[r2SCAN+rVV10//rev-vdW-DF2] the reaction CH3C(CH3)NH* → CH3C(CH3)N* + H* on N/Ti-terminated TiN(100) (remark: not checked against measurements): reaction energy for separately adsorbed reactants and products = 0.53 eV
[r2SCAN+rVV10//rev-vdW-DF2] reaction cyclo[C(CH2CH3)(SiCl3)CHCHCHCH]* → (EtCp)* + SiCl3* on Ni/Si-terminated NiSi(010) (axes b < a < c) (remark: the same calculation in rev-vdW-DF2 missed its lab check; the barrier may be too low, as DFT didn't follow the whole path): reaction barrier measured from the adsorbed reactant = 2.22 eV, E_a,app (from the gas-phase reactant) = -0.27 eV
[HSE06] ZnInGaO4 (R3m), Y on Zn's site, ordered model, charge +1 (remark: its small supercell probably lowers the symmetry): Y self-force constant along the softest principal axis = 19.2 eV/Å², intermediate principal on-site spring constant k_mid of yttrium = 19.2 eV/Å², Y self-force constant along the stiffest principal axis = 21.8 eV/Å²
[PBE0-D3(BJ)] gas-phase reaction PMe2(hmds) → PMe2 + hmds, hmds: bis(trimethylsilyl)amido (remark: not checked against measurements): BDE at 298 K = 328.7 kJ/mol, ΔS of reaction at T = 298 K and p = 1 bar = 218 J/(mol K)
[ωB97M-V//r2SCAN+rVV10] OH-terminated α-cristobalite SiO2(101) (4.9 single silanols/nm²), etch step (*O)3SiF + F2(g) → (*O)2SiF2 + *OF (F2 breaking the Si-O back bond), surface unit cell of 1.63 nm² (remark: not checked against measurements): ΔE_ads before reaction (negative if bound) = -0.09 eV, ΔE_rxn (separated reactants → product) = -1.30 eV
[r2SCAN] Ir on Ta's site in amorphous Ru37Ta37N26, mean over sites (remark: a learned potential made the glass): Bader charge on the Ir atom = -0.29 e, Bader volume of Ir = 18.4 Å^3, magnetic moment of Ir = 0.0 μ_B, shortest Ir–X distance (X = any atom) = 2.11 angstrom
[ωB97M-V/C-PCM//B3LYP-D4] H3PO4-induced Hf–O bond scission in HfF3-OSi(OH)3 (a cluster representing hafnium silicate) in water, extra explicit waters: 3, etchant: 1 M, path: new group binds to the metal first (remark: this method missed its lab check; rough, as its top isn't a saddle; the metal has fewer neighbors than in many solids, so may react far more easily than its film; the metal may hold too few waters; ωB97M-V's barriers on metals are below measured ones; forms with a further bridge, which can be much lower, were left out): ΔG‡ at 25 °C (maximum rise in G from the reactants or any prior minimum) = 95.8 kJ/mol, common logarithm of the transition-state theory (TST) rate per bond per second in 1 molar etchant at 25 °C = -4.0
[RPBE ΔSCF on r2SCAN+rVV10 geometries] O(2×1)/Mo(110) with threefold-hollow adsorption at θ_O = 0.5, O atom (bonded to H and C, and to 2 Mo of the surface) of intact adsorbed MeOH, coverage = 0.89/nm2: O 1s BE (vs. E_F, one-point calibration to experiment) = 533.88 eV
[r2SCAN] interstitial Au in amorphous Ru50Ta50, largest interstitial voids as initial sites, relaxed, arithmetic mean over sites (remark: this method missed its lab check; a learned potential made the glass; single hops understate the barrier to diffusion): lowest hopping barrier (single jump) = 1.44 eV
[rev-vdW-DF2] Mo(PF3) adsorbate on the Si termination of hexagonal MoSi2(10-11): shortest Mo–Si bond length between adsorbate and surface = 2.42 angstrom, nearest-neighbour distance from adsorbate Mo to surface Mo = 2.64 angstrom, intra-adsorbate Mo–P bond length = 2.40 angstrom, length of the longest F-P bond within the adsorbed species = 1.59 angstrom
[PBEsol ΔSCF on r2SCAN+rVV10 geometries] non-crystalline Si3N4 functionalized with NH2 at 4.3 groups/nm² and NH at 4.3 groups/nm², O atom (bonded to N and Si of the surface) of adsorbed atomic O, coverage = 0.86/nm2 (remark: not checked against measurements; one small patch, and a learned potential made the glass; the surface is metastable, as it has a lower form; a bond of the surface opens; less sure, as electrons probably drifted into a level that the hole pulls down): O 1s CLS relative to O coordinated to 2 H in an isolated H2O molecule = -3.93 eV
[B2GP-PLYP-D3(BJ)//ωB97X-D3(BJ)] gas-phase ion-pair formation e⁻ + GeMe3(SiMe3) → GeMe3⁻ + SiMe3⁺ + e⁻ (remark: not checked against measurements): thermodynamic threshold energy at 0 K = 8.28 eV
[r2SCAN+rVV10] clean (111) surface of cubic bixbyite In2O3 following hydrogen adsorption to a coverage of 4.5 atoms/nm², surface unit cell of 1.78 nm² (remark: a rebuilt layer, which a real surface needn't reach; electrons probably enter the slab's conduction band, so it's sensitive to the cell and method; from a provisional projection): pre-modification mean ICOHP of the back bonds to In that survive, at surface O that becomes bonded to 1 added H = -4.15 eV, bond-averaged ICOHP for intact back bonds from surface O with 1 added H to neighboring In, after modification = -2.76 eV
[ωB97X-D3(BJ)] the transition state of the gas-phase reaction MoH2Cp2 + HOSiH2OSiH2OH → MoH(OSiH2OSiH2OH)Cp2 + H2, singlet path; second reactant: a molecular model of a pair of neighbouring silanols; surface modeled: silica: interatomic distance R(Mo-H) of the cleaving bond = 2.41 angstrom, MBO(Mo–H) for the breaking bond = 0.20, interatomic distance R(H-O) of the cleaving bond = 1.89 angstrom, MBO(H–O) for the breaking bond = 0.00, Mo-O distance (forming bond) = 2.79 angstrom, Mayer bond order (MBO) of the Mo–O bond being formed = 0.15
[optB88-vdW//r2SCAN+rVV10] clean (0001) surface of ruthenium, reaction [CH3S]* + Ru(tmm)(CO)3 → [CH3S]Ru(tmm)(CO)2* + CO (Ru(tmm)(CO)3 = tricarbonyl(trimethylenemethane)ruthenium) at a full inhibitor layer of methanethiol (bound by MeSH → CH3S* + ½ H2; 6.3 per nm²), less one molecule per cell,, 1.57 nm² surface unit cell (remark: not checked against measurements; a spectator ligand has slipped on or left its metal): reaction energy with the products still adsorbed, referenced to the separated reactants = -0.35 eV
[RPBE on rescaled r2SCAN geometries (VASP)] cubic scandium trialuminide (No. 221), Ni on Sc's site at the coherent twin boundary on (111), reflection twin (remark: not checked against measurements; the reference site may not be converged; a lower structure may be missing): segregation energy at the site closest to the fault plane (negative = bound) = -0.107 eV, E_seg at the most stable site near the fault, negative for binding = -0.193 eV
[PBEsol] wurtzite gallium mononitride (No. 186), V_Ga–Zr_Ga center, in the most stable geometry along its diffusion pathway (remark: a rival form or path lies close; not checked against measurements): relaxation volume (charge state -2, electron reservoir at the VBM) = 6.7 Å^3, relaxation volume (charge state -2, electron reservoir at the CBM) = -4.5 Å^3
[B2GP-PLYP-D3(BJ)//ωB97X-D3(BJ)] OH⁻ + RuO2(OH) fragmentation channel in DEA to gaseous RuO2(OH)2 (remark: not checked against measurements): thermodynamic threshold energy at 0 K = 1.20 eV
[RPBE] S-doped Σ11 (113)[1-10] symmetric tilt grain boundary in fcc Ir, Γ = 1/0.86 atoms/nm² (remark: only its sign in r2SCAN was checked against measurements): Rice-Wang change in cleavage work per impurity atom (negative when embrittling), impurity at its minimum-energy site on either cleaved surface = -3.83 eV
[r2SCAN on r2SCAN+rVV10 geometries] a free-standing (011) film of 8 cation layers cut from polar orthorhombic (Pca21) ZrO2, polar axis c, 1×2 cell, with 1 × (OH⁻ added on the positive face and H⁺ added on the negative face) per 76 Å² cell (remark: not checked against measurements; includes the effect of the field from its faces' net charge): surface excess energy per unit area relative to the parent crystal and gaseous H2O at 0 K, averaged over both sides = 1.345 J m-2, formation energy relative to monoclinic P21/c bulk and gas-phase H2O at 0 K = 446.8 meV per cation
[harmonic transition-state theory on rev-vdW-DF2] reaction Ta((CH3)3CNH)(NH3)* → Ta((CH3)3CNH2)(NH2)* on N-terminated ε-TaN(10-11) (remark: this method missed its lab check on barriers): log10 k_f(200 °C) in s⁻¹ = 2.7, log10 k_f(300 °C) in s⁻¹ = 4.4, log10 k_f(400 °C) in s⁻¹ = 5.6, lg(k_rev/s⁻¹) at 300 °C = 4.5
[ωB97M-V//ωB97X-D3(BJ)] gaseous CH2CHO, name: vinoxy radical: C 2p weight in the excess-electron MO of the relaxed anion = 65 %, O 2p weight in the excess-electron MO of the relaxed anion = 33 %, rms radius of the added electron's orbital at the anion equilibrium geometry = 1.6 angstrom
[DD-RSH-CAM] c-boron nitride, Cr_i defect (remark: a lower state may be missing; this method missed its lab check on levels): no-phonon line energy for hole trapping by the defect in charge state 0 = 3.69 eV, Franck–Condon shift for hole capture at charge 0 = 0.68 eV, mean phonon energy ħω for hole capture at q = 0 = 135 meV, lower bound on the Huang–Rhys factor S for hole capture in charge state 0 = 5.1, classical activation barrier to radiationless hole capture at a centre of charge 0 = 3.30 eV, emission peak energy for radiative hole capture in charge state 0 = 3.00 eV
[PBEsol ΔSCF on HSE06 geometries] SiO2/Si(001) under 1.5% biaxial compressive strain, Si atom (bonded to 4 Si at 2.33 to 2.34 Å; 2.6 Å from the defect's centre; 8.9 Å into the Si from the interface) at interstitial H (charge -1; 9.0 Å into the Si from the interface) in a stack (remark: atoms' shifts narrowly missed their lab check; one small model of the interface; the frozen core made Si's shifts 12% too large in test molecules): Si 2p binding energy shift with respect to the same atom without the defect = -0.50 eV, Si 2p ΔBE, initial-state part (with defect minus without, same atom) = -0.46 eV, Si 2p chemical shift due to final-state effects, relative to the same atom in the defect-free system = -0.04 eV